Task: estimate the rev-vdW-DF2//r2SCAN+rVV10 result for a neutral C atom on Si's site in biaxially strained H-covered Si(001)-(2×1), ε = +1.5% (2.44 nm² cell) (remark: r2SCAN+rVV10 missed its lab check).
Answer: segregation energy from the ninth atomic layer to the top atomic layer (negative if favourable) -0.93 eV, segregation energy from the ninth atomic layer to the second atomic layer (negative if favourable) -0.43 eV, segregation energy from the ninth atomic layer to the third atomic layer (between the dimer rows) (negative if favourable) 0.45 eV, segregation energy from the ninth atomic layer to the third atomic layer (under a dimer row) (negative if favourable) -0.58 eV, segregation energy from the ninth atomic layer to the fourth atomic layer (between the dimer rows) (negative if favourable) 0.27 eV and segregation energy from the ninth atomic layer to the fourth atomic layer (under a dimer row) (negative if favourable) -0.42 eV

Q: What does HSE06-D3(BJ)//r2SCAN+rVV10 give for a neutral Ge atom on Si's site in H-covered Si(001)-2×1, strained by +3.0% in its plane (2.51 nm² cell) (remark: r2SCAN+rVV10 missed its lab check)?
A: The segregation energy from the ninth atomic layer to the top atomic layer (negative if favourable) is 0.10 eV, the segregation energy from the ninth atomic layer to the second atomic layer (negative if favourable) is -0.02 eV, the segregation energy from the ninth atomic layer to the third atomic layer (between the dimer rows) (negative if favourable) is -0.05 eV, the segregation energy from the ninth atomic layer to the third atomic layer (under a dimer row) (negative if favourable) is 0.05 eV, the segregation energy from the ninth atomic layer to the fourth atomic layer (between the dimer rows) (negative if favourable) is -0.04 eV and the segregation energy from the ninth atomic layer to the fourth atomic layer (under a dimer row) (negative if favourable) is 0.04 eV.

Q: What does r2SCAN+rVV10 give for a neutral Sn atom on Si's site in strained H:Si(001)-2×1 (ε∥ = −1.5%) (2.29 nm² cell) (remark: this method missed its lab check)?
A: The segregation energy from the ninth atomic layer to the top atomic layer (negative if favourable) is -0.19 eV, the segregation energy from the ninth atomic layer to the second atomic layer (negative if favourable) is -0.18 eV, the segregation energy from the ninth atomic layer to the third atomic layer (between the dimer rows) (negative if favourable) is -0.26 eV, the segregation energy from the ninth atomic layer to the third atomic layer (under a dimer row) (negative if favourable) is 0.05 eV, the segregation energy from the ninth atomic layer to the fourth atomic layer (between the dimer rows) (negative if favourable) is -0.21 eV and the segregation energy from the ninth atomic layer to the fourth atomic layer (under a dimer row) (negative if favourable) is 0.16 eV.